Task: estimate the rev-vdW-DF2 result for RuCl2(CO)3* → RuCl(CO)3* + Cl* on Ru(0001) precovered with 3.9 Cl/nm² (cell cross-section 1.02 nm^2).
Answer: length of the breaking Ru-Cl bond in the transition state 3.19 Å, imaginary frequency of the transition state (magnitude, rigid slab) 38 1/cm, net Bader charge of the adsorbate at the transition state -1.02 e and ZPVE correction to the forward barrier height -0.02 eV